Calculated properties

LDA predicts that TiFeCoSi (space group F-43m) has a N(E) within ~0.2 eV of EF of 0.664 states/eV per atom and an average electron speed at the Fermi level of 1.886 10⁵ m/s.